MgHfAs2(11-20) slab (R-3m), t_film = 5.7 Å by HISS+SOC (remark: doubtful: this k-mesh is coarse for a metal) -> work function 4.38 eV
EuCd2Sb2(0001) slab (P-3m1), t_film = 14.9 Å by r2SCAN meta-GGA -> work function 3.66 eV
SnMoSe4, substitutional Cl impurity at the Se site (Cl_{Se}) (next to 2 Mo and 1 Sn) in a sheet, substitution level 1/24 by DFT-LDA (remark: doubtful) -> work function 5.66 eV
Y3Ru2Zn(110) slab (P4/mmm), t_film = 7.2 Å by HSE06 hybrid DFT -> work function 3.68 eV
ScPdGa(001) slab (Pnma), t_film = 15.0 Å by DFT-LDA -> work function 4.73 eV
gadolinium diboride, (11-20) surface slab, t ≈ 8 Å, outermost Gd atoms replaced with Y by HSE06 hybrid DFT -> work function 3.01 eV
Ru5Ir6Co (Immm), (001) surface, 5.7 Å film by r2SCAN+rVV10 (remark: doubtful) -> work function 5.21 eV
ZrTi4Ir(100) slab (C2/m), t_film = 4.0 Å by HSE03 -> work function 3.77 eV
ScHfAg (Pnma), (001) surface, 6.0 Å film by HSE03 -> work function 3.62 eV
AuSn3Sb(010) slab (P21/c), t_film = 4.5 Å by rev-vdW-DF2 -> work function 4.43 eV
SbSe2 (P-3m1), freestanding sheet, 1-layer-thick film by vdW-DF2 -> work function 6.00 eV
Hf3Ti2Se8Te2, S substituting for Se (site 1 of 8) in a sheet, 1 in 16 by r2SCAN meta-GGA -> work function 5.24 eV
Pt3Cu2 (P4/m), (110) surface, 4.3 Å film by HSE06 hybrid DFT -> work function 4.96 eV
NbTi2C3(10-10) slab (P-3m1), t_film = 8.0 Å by HSE12 -> work function 4.05 eV
In7GaSe5S3, substitutional Ge impurity at the In site (Ge_{In}) (site 1 of 7) in a sheet, substitution level 1/14 by r2SCAN+D3(BJ)-ATM (remark: doubtful) -> work function 4.45 eV
MgYPt2Si2(11-20) slab (P-3m1), t_film = 8.4 Å by HSE06 hybrid DFT -> work function 4.35 eV
B20 nickel monosilicide(001) slab (P213), t_film = 4.5 Å by DFT-LDA -> work function 4.92 eV; vs lab value: NiSi (Pnma): work function 4.84 eV
Sc2Ni2Zn, (010) surface slab, film thickness ~8 Å, plane indexed on the ordered lattice by r2SCAN meta-GGA -> work function 3.91 eV
ZrTi5 (P-62m), (10-10) surface, 17.7 Å film by DFT-LDA -> work function 3.44 eV
Sc5NiAg4, (110) surface slab, ~9 Å thick, indexed on the ordered crystal's axes, outermost Ag replaced by Cd by r2SCAN meta-GGA -> work function 3.88 eV
Ir3Co4(11-20) slab (R-3m), t_film = 5.2 Å by DFT-LDA -> work function 4.71 eV
Hf2ZrC3(110) slab (I4/mmm), t_film = 9.3 Å by vdW-DF3-opt2 -> work function 4.25 eV
AlB2-type zirconium boride(10-11) slab, t_film = 10.8 Å by optB88-vdW -> work function 4.35 eV; vs lab value: ZrB2 (P6/mmm): work function 3.74 eV (298 K)
LaIrIn2 (Cmcm), (010) surface, 15.3 Å film by BEEF-vdW -> work function 3.31 eV
LaIrAs2(11-20) slab (R-3m), t_film = 8.1 Å by optB88-vdW -> work function 4.00 eV
RhPdZnGa, (110) film, about 8 Å thick by HSE06 hybrid DFT -> work function 4.77 eV
WNi2(110) slab (Immm), t_film = 8.5 Å by WC -> work function 4.90 eV
gold dialuminide, (311) surface slab, t ≈ 13 Å, outermost Al atoms replaced with Ga by HISS+SOC -> work function 4.81 eV
La2NiGa6 (Fm-3m), (110) surface, 12.5 Å film by DFT-LDA -> work function 4.10 eV
CaWF6(110) slab (Fm-3m), t_film = 8.9 Å by DFT (PBEsol) -> work function 3.18 eV
NiCuIn4, (101) surface slab, slab thickness ca. 7 Å, Miller indices {111} in the underlying cubic lattice, Sn substitution at the outermost In positions by optPBE-vdW -> work function 4.49 eV
BaCa2Mg(110) slab (P4mm), t_film = 8.7 Å by r2SCAN+SOC -> work function 2.62 eV